DFT results

r2SCAN meta-GGA gives Na_i at the Si-terminated core of the 30° Shockley partial of a basal-plane dislocation in SiC (space group #186) (4H polytype, Burgers vector 1/3⟨1-100⟩, line along ⟨11-20⟩, glide plane (0001), core structure: glide set, with its core atoms paired along the line, one defect per 12.3 Å of line) a distance from Na to its nearest atom (in the bulk, charge +1) of 2.09 Å and a Löwdin charge of Na (in the bulk, charge +1) of 0.82 e.